Computed values

1. dissociation step cyclo[C(CH₂CH₃)(SiI₂)CHCHCHCH]_ads → CpEt_ads + SiI₂_ads on the NiSi₂(111) slab terminated by Si: RPBE//rev-vdW-DF2 (remark: a reactant or product has no intact minimum) forward activation barrier from the adsorbed reactant 0.62 eV
2. the aqueous cleavage of the Si-Ge bond of SiH(OH)2-GeH3 (a cluster model of SiGe) by HF2⁻, 3 further explicit waters, etchant at 1 mol/L, associative path: ωB97M-V/SMD//B3LYP-D4 (remark: this method missed its lab check) product-complex free energy at 25 °C, referenced to the free reactants -95.9 kJ/mol
3. the transition state of the gas-phase ligand exchange TaCl5 + SiH(CH3)3 → TaHCl4 + SiCl(CH3)3, singlet path: ωB97X-D3(BJ) bond-forming Si···Cl distance 2.43 angstrom, MBO of the forming Si–Cl bond 0.54
4. clean C54-TiSi₂(001) slab, Cl atom (bonded to Ti of the surface) of reacted ClF3 (split into Cl (on Ti) and 3 × F (on Ti)), coverage 0.64 × 10¹⁴ cm⁻²: r²SCAN ΔSCF on r²SCAN+rVV10 geometries (remark: its lab check passed, but had no case like this; the thin slab distorts; the surface is metastable, as it has a lower form; other products may be lower) Cl 2p3/2 core-level binding energy relative to E_F (calibrated against one experimental peak) 197.97 eV
5. O vacancy with 2 N in place of 2 O beside it near the interface of amorphous HfO₂ on amorphous In₃GaZn₂O₈, in the amorphous In₃GaZn₂O₈, 0.5 Å away from interface 1: r2SCAN meta-GGA (remark: one site in one model; one charge is only metastable; the glass itself may hold the carrier; the same calculation in HSE06 missed its lab check) 0/-1 trap level above the valence band edge of amorphous In₃GaZn₂O₈ 1.45 eV, 0/-2 trap level above the valence band edge of amorphous In₃GaZn₂O₈ 1.37 eV, -1/-2 trap level above the valence band edge of amorphous In₃GaZn₂O₈ 1.29 eV
6. gas-phase dissociative ionization e⁻ + V(O)Me → VMe⁺ + O + 2 e⁻: CCSD(T)//ωB97X-D3(BJ) (remark: not checked against measurements; a large triples correction; a structure keeps a stray imaginary mode) thermodynamic threshold (T = 0 K) 13.47 eV
7. polar o-phase (Pca21) Hf₀.₅Zr₀.₅O₂ (001) film with 3 layers of metal ions and vacuum on both sides, polarization along the c axis, alternating Hf/Zr layers, per 26 Å² surface cell: 2 adsorbed H₂O per side, 1 H⁺ moved from the positive to the negative side: r²SCAN+rVV10 (remark: not checked against measurements) average bond length d_avg of O coordinated to 2 metal atoms at the surface with positive polarization charge 2.02 angstrom, ⟨q_Bader⟩ of O_2c at the positive polar surface -1.29 e, d_avg(OH–cation) for 2-fold coordination at the positive polar surface 2.17 angstrom, mean net charge from Bader analysis of OH with 2 cation neighbours on the polarisation's positive face -0.68 e
8. amorphous Ga-Zn oxide (Ga:Zn = 1:2), O atom (bonded to 1 Ga and 2 Zn; 3.70 Å from the defect) at an O vacancy (charge +2; the missing O was bonded to 4 Zn; nearest metals Zn at 2.1 Å, Zn at 2.4 Å, Zn at 2.5 Å, Zn at 2.9 Å and Ga at 3.0 Å): HSE06 on r²SCAN geometries (remark: such values missed their lab check; a learned potential made the glass; includes a lasting rearrangement of the glass) ¹⁷O quadrupole coupling constant (C_Q) 6.45 MHz
9. amorphous SiO2 with 4.1 OH per nm², dimethylbis(methylcyclopentadienyl)hafnium adsorbed on a full inhibitor layer of acetic acid (bound by AcOH + OH* → C2H3O2* + H2O; 3.4 per nm²), 1.45 nm² cell: transition-state theory on r²SCAN+rVV10 (remark: not checked against measurements; one patch of a glass that a learned potential made; the slab has a lower form; with estimated vibrations) k_B T² d ln k_des/dT for molecular desorption at 250 °C 0.76 eV, log10 A (s⁻¹), molecular desorption, 250 °C 18.4, log10 k_des (k_des in s⁻¹) for desorption of the intact molecule at 150 °C 9.3, log10 k_des (k_des in s⁻¹) for desorption of the intact molecule at 250 °C 11.0, log10 k_des (k_des in s⁻¹) for desorption of the intact molecule at 350 °C 12.2
10. amorphous mixed oxide of indium, gallium and zinc in the atomic proportions 2:2:1, O atom (neighbours Ga at 1.83 Å (which has 4 O), In at 2.03 Å (5 O), In at 2.26 Å (5 O); 2.41 Å from the defect) at interstitial H (charge -1; as H on metal; nearest metals Ga at 1.8 Å, In at 1.9 Å, Ga at 2.8 Å, In at 3.1 Å and In at 3.3 Å): r2SCAN meta-GGA (remark: not checked against measurements; a learned potential made the glass; usually not the lowest form at this charge; without the cell's charged background, about 0.2 eV higher per unit of positive charge; with the core hole its sign may differ) initial-state O 1s core-level shift (CLS) from the mean O binding energy in the defect-free film -0.87 eV, O 1s BE shift (initial state only, same atom, defective minus pristine) -0.67 eV
11. reactant complex of the gas-phase oxidative addition Ir(Me-amd)(CO) + HCl → IrH(Me-amd)Cl(CO), singlet; Me-amd: N,N'-dimethylacetamidinate: ωB97X-D3(BJ) relative entropy at 298 K and 1 bar (vs. separated reactants) -137.9 J/(mol K), net Hirshfeld charge on the first reactant moiety -0.22 e
12. polar orthorhombic (Pca21) ZrO₂ with Ca on 3.12% of the cation sites and compensating vacancies on 1.56% of the O sites, (001)-oriented film at -2% epitaxial strain, biaxial, one Zr₃₁CaO₆₃ special quasirandom structure, uniform switching through the Pbcm phase, oxygen ions passing through the cation planes: r2SCAN meta-GGA (remark: not checked against measurements) transition-state energy for polarization switching, relative to the initial polar state 128.9 meV per formula unit, ΔE(reversed − initial), same dopant site occupancy -0.1 meV per formula unit, spontaneous polarisation along c, taken as half the switched charge 64.6 μC/cm2
13. non-crystalline Ga₂O₃, O atom (neighbours Ga at 1.85 Å (which has 4 O), Ga at 1.88 Å (4 O), Ga at 1.92 Å (4 O); 2.38 Å from the defect) at an O vacancy (charge +2; the missing O was bonded to 3 Ga; nearest metals Ga at 2.4 Å, Ga at 2.4 Å, Ga at 3.0 Å, Ga at 3.2 Å and Ga at 3.5 Å): r²SCAN ΔSCF (remark: not checked against measurements; a learned potential made the glass; includes a lasting rearrangement of the glass; without the cell's charged background, about 0.2 eV higher per unit of positive charge) O 1s core-level shift (CLS) from the mean O binding energy in the pristine film 0.72 eV
14. amorphous mixed oxide of indium, gallium and zinc in the atomic proportions 4:1:1, In atom (bonded to 6 O at 2.15 to 2.30 Å), pristine, quenched model 1: HSE06 on r²SCAN geometries (remark: such values missed their lab check, which had only other elements; a learned potential made the glass) C_Q (e²qQ/h) of ¹¹⁵In 166 MHz
15. surface reaction H₂O_ads → OH_ads + H_ads on Ir(111) with 5.8 × 10¹⁴ cm⁻² of preadsorbed O, slab cell with a surface area of 1.03 nm²: RPBE//rev-vdW-DF2 forward activation barrier from the adsorbed reactant 1.11 eV, reverse activation barrier from the separately adsorbed products 0.58 eV, change in transition-state energy from the clean surface, with both energies relative to the gas 0.06 eV
16. two-atom system of uncharged C and Ba in free space, lowest state found, referenced to the free atoms: scalar-relativistic Hartree-Fock (remark: not checked against measurements) interaction energy at a separation of 0.45 Å 951.9 eV, interaction energy at a separation of 0.5 Å 709.5 eV, interaction energy at a separation of 0.6 Å 410.3 eV, interaction energy at a separation of 0.7 Å 253.2 eV, interaction energy at a separation of 0.8 Å 163.0 eV, interaction energy at a separation of 0.9 Å 106.0 eV
17. nitrogen vacancy near the Si₂N₂O/Si(001) interface, 1.4 Å into the amorphous Si2N2O from interface 1, total charge +2, reaction: H in the N vacancy → the vacancy + H on a nearby anion: r²SCAN + harmonic transition-state theory (remark: one path at one site in one model; only H's modes are counted; no tunnelling; not checked against measurements) KIE (k_H/k_D) of the forward reaction at 125 °C 2.1, KIE (k_H/k_D) of the forward reaction at 400 °C 1.7
18. bare TiN(100), bis(ethylcyclopentadienyl)ruthenium adsorbed on a full inhibitor layer of thiophene (bound by thiophene → C4H3S* + ½ H2; 3.9 per nm²), 1.78 nm² cell, gas at 10 Pa: transition-state theory on optB88-vdW//r²SCAN+rVV10 (remark: not checked against measurements; with estimated vibrations) lg θ_eq for molecular adsorption at 250 °C, with no reactions considered -4.5
19. wurtzite gallium mononitride (P6₃mc), Nᵢ–Al_Ga, charge +1, spin 1, about Cs symmetry, nucleus: Al with 4 N at 1.85 to 1.90 Å, part of the defect, 2.69 Å from the atom with the most spin: PBEsol on HSE06 geometries quadrupole coupling constant C_Q(²⁷Al) 12.9 MHz, local spin population from Voronoi analysis 0.042 electrons
20. H_i near the a-HfO₂/a-Al₂O₃ interface, 0.3 Å inside a-Al₂O₃ from interface 2, coordinated by 1 O (q = +1) or 2 Hf (q = -1): HISS (remark: one site in one model; a metastable level in HSE06; its depth differs with its charge; the same calculation in HSE06 missed its lab check) +1/0 trap level above the valence band edge of amorphous HfO₂ 5.86 eV
21. gas-phase reaction InBr3(NMe3) → InBr3 + NMe3: ωB97M-V//PBE0-D3(BJ) (remark: this method missed its lab check) bond-breaking enthalpy at 298 K 143.0 kJ/mol, G(products) − G(reactants) at 298 K and 1 bar 92 kJ/mol, G(products) − G(reactants) at 500 K and 1 bar 56 kJ/mol, G(products) − G(reactants) at 700 K and 1 bar 20 kJ/mol
22. near-interfacial V_O defect with one H atom added, a-SiO₂ on a-InGaZnO₄, model #2, in the amorphous SiO₂, 5.7 Å away from interface 1: TASK (remark: one site in one model; the passivant doesn't stay bonded at the defect; its depth differs with its charge; the same calculation in HSE06 missed its lab check) +3/+1 trap level above the valence band edge of amorphous InGaZnO₄ 1.28 eV
23. SiMe3(NMe2) adsorbed on bare rutile SnO2(110), undissociated, 0.78 molecules/nm²: rev-vdW-DF2//r²SCAN+rVV10 (remark: not checked against measurements; depends on the slab's thickness; at best metastable, as a reacted form is lower in r2SCAN+rVV10) binding energy to the surface (negative if bound) -1.44 eV
24. amorphous HfO₂ with 6.7 OH/nm², tetrakis(ethylmethylamido)hafnium adsorbed on a full inhibitor layer of (dimethylamino)trimethylsilane (bound by SiMe3(NMe2) + H* → SiC3H9* + C2H7N; 2.5 per nm²), less one molecule per cell,, lateral cell area 1.19 nm², under 10 Pa of gas: transition-state theory on HSE06-D3(BJ)//r²SCAN+rVV10 (remark: not checked against measurements; crowded by its periodic images; one patch of a glass that a learned potential made; with estimated vibrations) lg θ_eq for molecular adsorption at 250 °C, with no reactions considered -3.9